DFT results

1. MoO(NH3)Cl4 on Mo/N-terminated β-Mo2N(001): rev-vdW-DF2 shortest bond from adsorbate Mo to surface Mo 2.68 Å, shortest bond from adsorbate Cl to surface Mo 2.41 Å, shortest bond from adsorbate O to surface Mo 2.04 Å, longest Mo-Cl bond length within the adsorbate 2.55 Å, Mo-N bond length within the adsorbate 2.23 Å, Mo-O bond length within the adsorbate 1.90 Å